{"formula": "a regular Si-Si bond with added H and OH near the interface of SiO2 on Si0.5Ge0.5(001) strained to Si", "case": "1.6 Å into the Si0.5Ge0.5 from interface 1", "xc": "HISS", "remark": "one site in one model; shallow levels aren't counted; a lower structure may be missing; its depth differs with its charge", "q (E_VBM ≤ E_F ≤ E_CBM, Si0.5Ge0.5) [e]": 0.00}